Computed values

Formula & Method & Remark & Result \\
\hline
Si0.96875Ge0.03125/Si0.875Ge0.125 on Si(001) & HSE06 + SOC & - & conduction band offset Ec(Si0.875Ge0.125) − Ec(Si0.96875Ge0.03125) 0.0245 eV; valence band offset Ev(Si0.96875Ge0.03125) − Ev(Si0.875Ge0.125) -0.0998 eV; calculated bandgap of Si0.96875Ge0.03125 1.10 eV; calculated bandgap of Si0.875Ge0.125 1.02 eV \\
KTaO3/KNbO3 on SrZrO3(001) & a dielectric-dependent hybrid + SOC & this method failed a lab check: barrier for electrons & conduction band offset Ec(KNbO3) − Ec(KTaO3) -0.644 eV \\
interface of Hg0.3125Zn0.625Cd0.0625S0.625Se0.375 with Hg0.3125Zn0.6875S0.9375Se0.0625 (substrate: Hg0.3125Zn0.6875S0.9375Se0.0625(110)) & HSE06 + SOC & - & conduction band offset Ec(Hg0.3125Zn0.6875S0.9375Se0.0625) − Ec(Hg0.3125Zn0.625Cd0.0625S0.625Se0.375) 0.0873 eV; valence band offset Ev(Hg0.3125Zn0.625Cd0.0625S0.625Se0.375) − Ev(Hg0.3125Zn0.6875S0.9375Se0.0625) 0.278 eV; calculated bandgap of Hg0.3125Zn0.625Cd0.0625S0.625Se0.375 1.68 eV; calculated bandgap of Hg0.3125Zn0.6875S0.9375Se0.0625 2.04 eV \\
interface of Ge with Sn0.03125Si0.96875 (substrate: Si0.25Ge0.75(001)) & HSE06 + SOC & - & conduction band offset Ec(Si0.96875Sn0.03125) − Ec(Ge) -0.660 eV; valence band offset Ev(Ge) − Ev(Si0.96875Sn0.03125) 0.614 eV; calculated bandgap of Ge 0.704 eV; calculated bandgap of Sn0.03125Si0.96875 0.659 eV \\
interface of Ga0.5In0.5As with CdS (substrate: InP(110)) & HSE06 + SOC & this method failed a lab check: barrier for electrons & conduction band offset Ec(CdS) − Ec(In0.5Ga0.5As) 0.0503 eV \\
interface of GaSb0.3125As0.6875 with Al0.6875Ga0.3125As0.6875Sb0.3125 (substrate: GaAs(001)) & HSE06 + SOC & - & conduction band offset Ec(Al0.6875Ga0.3125As0.6875Sb0.3125) − Ec(GaAs0.6875Sb0.3125) 0.0806 eV; valence band offset Ev(GaAs0.6875Sb0.3125) − Ev(Al0.6875Ga0.3125As0.6875Sb0.3125) 0.363 eV; calculated bandgap of GaSb0.3125As0.6875 0.909 eV; calculated bandgap of Al0.6875Ga0.3125As0.6875Sb0.3125 1.35 eV \\
interface of Al0.3125Ga0.6875As0.8125Sb0.1875 with AlAs (substrate: In0.1875Al0.8125As(001)) & HSE06 + SOC & - & conduction band offset Ec(AlAs) − Ec(Al0.3125Ga0.6875As0.8125Sb0.1875) -0.110 eV; valence band offset Ev(Al0.3125Ga0.6875As0.8125Sb0.1875) − Ev(AlAs) 0.601 eV; calculated bandgap of Al0.3125Ga0.6875As0.8125Sb0.1875 1.38 eV; calculated bandgap of AlAs 1.87 eV \\
interface of In0.125Al0.6875Ga0.1875P with In0.125Al0.875As0.9375P0.0625 (substrate: In0.25Ga0.75P(110)) & HSE06 + SOC & - & conduction band offset Ec(In0.125Al0.875As0.9375P0.0625) − Ec(In0.125Al0.6875Ga0.1875P) -0.113 eV; valence band offset Ev(In0.125Al0.6875Ga0.1875P) − Ev(In0.125Al0.875As0.9375P0.0625) -0.553 eV; calculated bandgap of In0.125Al0.6875Ga0.1875P 2.20 eV; calculated bandgap of In0.125Al0.875As0.9375P0.0625 1.53 eV \\
interface of Ga0.875In0.125Sb with Ga0.6875Al0.3125Sb (substrate: GaSb(001)) & HSE06 + SOC & - & conduction band offset Ec(Al0.3125Ga0.6875Sb) − Ec(In0.125Ga0.875Sb) 0.346 eV; valence band offset Ev(In0.125Ga0.875Sb) − Ev(Al0.3125Ga0.6875Sb) 0.184 eV; calculated bandgap of Ga0.875In0.125Sb 0.453 eV; calculated bandgap of Ga0.6875Al0.3125Sb 0.984 eV \\
ZnO/Cd0.1875Zn0.8125O on ZnO(0001) & HSE06 + SOC & - & conduction band offset Ec(Cd0.1875Zn0.8125O) − Ec(ZnO) -0.462 eV; calculated bandgap of ZnO 2.47 eV; calculated bandgap of Cd0.1875Zn0.8125O 1.91 eV \\
interface of Cd0.5Zn0.5Se with Hg0.1875Cd0.4375Mg0.375S (substrate: Zn0.75Cd0.25Se(001)) & HSE06 + SOC & - & conduction band offset Ec(Hg0.1875Cd0.4375Mg0.375S) − Ec(Zn0.5Cd0.5Se) -0.0847 eV; valence band offset Ev(Zn0.5Cd0.5Se) − Ev(Hg0.1875Cd0.4375Mg0.375S) 0.751 eV; calculated bandgap of Cd0.5Zn0.5Se 1.73 eV; calculated bandgap of Hg0.1875Cd0.4375Mg0.375S 2.40 eV \\
Al0.5Ga0.5P/GaP on GaP(001) & HSE06 + SOC & - & conduction band offset Ec(GaP) − Ec(Al0.5Ga0.5P) 0.299 eV; valence band offset Ev(Al0.5Ga0.5P) − Ev(GaP) -0.294 eV; calculated bandgap of Al0.5Ga0.5P 2.21 eV; calculated bandgap of GaP 2.22 eV \\
interface of SrZrO3 with BaSnO3 (substrate: SrZrO3(001)) & a dielectric-dependent hybrid + SOC & this method failed a lab check: barrier for electrons & conduction band offset Ec(BaSnO3) − Ec(SrZrO3) -2.81 eV \\
interface of Ga0.4375In0.5625As with Al0.125In0.875As (substrate: In0.625Al0.375As(001)) & HSE06 + SOC & - & conduction band offset Ec(In0.875Al0.125As) − Ec(In0.5625Ga0.4375As) 0.0410 eV; valence band offset Ev(In0.5625Ga0.4375As) − Ev(In0.875Al0.125As) 0.0112 eV; calculated bandgap of Ga0.4375In0.5625As 0.540 eV; calculated bandgap of Al0.125In0.875As 0.592 eV \\
interface of MgTe with CdTe (substrate: CdS0.1875Te0.8125(001)) & HSE06 + SOC & - & conduction band offset Ec(CdTe) − Ec(MgTe) -1.02 eV; valence band offset Ev(MgTe) − Ev(CdTe) -0.747 eV; calculated bandgap of MgTe 3.01 eV; calculated bandgap of CdTe 1.25 eV \\
interface of In0.9375Al0.0625As0.6875Sb0.3125 with In0.0625Al0.25Ga0.6875As0.1875Sb0.8125 (substrate: GaSb(001)) & HSE06 + SOC & - & conduction band offset Ec(In0.0625Al0.25Ga0.6875As0.1875Sb0.8125) − Ec(In0.9375Al0.0625As0.6875Sb0.3125) 0.726 eV; valence band offset Ev(In0.9375Al0.0625As0.6875Sb0.3125) − Ev(In0.0625Al0.25Ga0.6875As0.1875Sb0.8125) -0.117 eV; calculated bandgap of In0.9375Al0.0625As0.6875Sb0.3125 0.119 eV; calculated bandgap of In0.0625Al0.25Ga0.6875As0.1875Sb0.8125 0.728 eV \\
interface of Ga0.5625Al0.4375N with Ga0.125Al0.875N (substrate: GaN(0001)) & HSE06 + SOC & - & conduction band offset Ec(Al0.875Ga0.125N) − Ec(Al0.4375Ga0.5625N) 0.606 eV; calculated bandgap of Ga0.5625Al0.4375N 4.00 eV; calculated bandgap of Ga0.125Al0.875N 4.80 eV \\
Ge/Al0.5625Ga0.4375As on Ge(110) & HSE06 + SOC & this method failed a lab check: barrier for electrons & conduction band offset Ec(Al0.5625Ga0.4375As) − Ec(Ge) 0.276 eV \\
NaTaO3/PbZr0.25Ge0.75O3 on SrTiO3(001) & a dielectric-dependent hybrid + SOC & this method failed a lab check: barrier for electrons & conduction band offset Ec(PbZr0.25Ge0.75O3) − Ec(NaTaO3) -0.189 eV \\
interface of AlN with Ga0.8125Al0.1875N (substrate: AlN(0001)) & HSE06 + SOC & - & conduction band offset Ec(Al0.1875Ga0.8125N) − Ec(AlN) -1.21 eV; calculated bandgap of AlN 5.64 eV; calculated bandgap of Ga0.8125Al0.1875N 3.69 eV \\
interface of GaAs with In0.3125Al0.25Ga0.4375As0.25P0.75 (substrate: GaAs(001)) & HSE06 + SOC & - & conduction band offset Ec(In0.3125Al0.25Ga0.4375As0.25P0.75) − Ec(GaAs) 0.291 eV; valence band offset Ev(GaAs) − Ev(In0.3125Al0.25Ga0.4375As0.25P0.75) 0.466 eV; calculated bandgap of GaAs 1.30 eV; calculated bandgap of In0.3125Al0.25Ga0.4375As0.25P0.75 2.06 eV \\
interface of BaTi0.5Zr0.5O3 with PbHfO3 (substrate: BaZrO3(001)) & a dielectric-dependent hybrid + SOC & this method failed a lab check: barrier for electrons & conduction band offset Ec(PbHfO3) − Ec(BaZr0.5Ti0.5O3) -0.311 eV \\
Al0.25Ga0.75P/Al0.6875Ga0.3125As0.4375P0.5625 on GaAs0.5P0.5(001) & HSE06 + SOC & - & conduction band offset Ec(Al0.6875Ga0.3125As0.4375P0.5625) − Ec(Al0.25Ga0.75P) -0.0296 eV; valence band offset Ev(Al0.25Ga0.75P) − Ev(Al0.6875Ga0.3125As0.4375P0.5625) 0.0696 eV; calculated bandgap of Al0.25Ga0.75P 2.01 eV; calculated bandgap of Al0.6875Ga0.3125As0.4375P0.5625 2.05 eV \\
interface of β-Ga1.75In0.25O3 with β-In0.5Al0.5GaO3 (substrate: β-Ga1.75In0.25O3(001)) & a dielectric-dependent hybrid + SOC & - & conduction band offset Ec(β-In0.5Al0.5GaO3) − Ec(β-Ga1.75In0.25O3) 0.160 eV; calculated bandgap of β-Ga1.75In0.25O3 4.74 eV; calculated bandgap of β-In0.5Al0.5GaO3 4.72 eV \\